Simulation summary

## Zn2Sc2O5 in R3m, La on Zn's site
the study of a defect in HSE06 (on r²SCAN's structures) results
defect's deepest level by HSE06, from the nearer band edge: 0.12 eV
La's donor level below the conduction-band bottom, by HSE06: 0.12 eV